Within HSE06, a neutral Ta-on-Ru antisite (14-fold site) in TaRu3Si2 in P4/mmm (24-atom cell, from the pure elements) (remark: doubtful: it includes the strain energy of another functional's geometry) is found to have a defect formation enthalpy ΔH_f of 2.4 eV.

Within revTPSS, a neutral Te vacancy (site 8 of 10) in Nb3Te5 in P1 (32-atom cell, Te-rich) (remark: doubtful: it includes the strain energy of another functional's geometry) is found to have a defect formation enthalpy ΔH_f of 3.9 eV.